First-principles data

crystal, functional, result
the insertion of Al(NH2) into H3Si-SiH3, CCSD(T) at the basis limit, insertion activation energy ΔE‡ 121.69 kJ/mol; reaction energy E_rxn -96.83 kJ/mol; attacker singlet/triplet gap 251.27 kJ/mol
the insertion of AlH into H3Si-SiH2OH, ωB97M-V (Psi4), insertion activation energy ΔE‡ 49.40 kJ/mol